triclinic Mg4Sn3GeN8 (No. 1)
functional: SOGGA
heat of formation: -0.5 eV atom⁻¹

AuMg5 (P-62m)
functional: r²SCAN+SOC
heat of formation: -0.2 eV atom⁻¹

tetragonal LaAuZn2Sn (No. 107)
functional: AM05
heat of formation: -0.5 eV atom⁻¹

monoclinic Ga2CrN3 (No. 12)
functional: HSE06 hybrid DFT
heat of formation: -0.3 eV atom⁻¹

orthorhombic CuIrNi2Al4 (No. 25)
functional: HSE06 hybrid DFT
remark: doubtful: it includes the strain energy of another functional's geometry
heat of formation: -0.7 eV atom⁻¹

orthorhombic HfAl2 (No. 65)
functional: HSE06 hybrid DFT
heat of formation: -0.5 eV atom⁻¹

trigonal ZrTi4NbN6 (No. 156)
functional: optB88-vdW
remark: doubtful: it includes the strain energy of another functional's geometry
heat of formation: -1.8 eV atom⁻¹

Ta2W4Ti (R-3m)
functional: SOGGA
heat of formation: 0.0 eV atom⁻¹

monoclinic Cs2NaTaTe2Se2 (No. 5)
functional: r2SCAN meta-GGA
heat of formation: -1.1 eV atom⁻¹

tetragonal NaLiSc2Se4 (No. 82)
functional: r2SCAN meta-GGA
heat of formation: -1.6 eV atom⁻¹

tetragonal CuY2ScN (No. 123)
functional: HSE06 hybrid DFT
remark: doubtful: it includes the strain energy of another functional's geometry
heat of formation: -0.8 eV atom⁻¹

trigonal ZrHf3Al2C2 (No. 156)
functional: DFT (PBEsol)
heat of formation: -0.7 eV atom⁻¹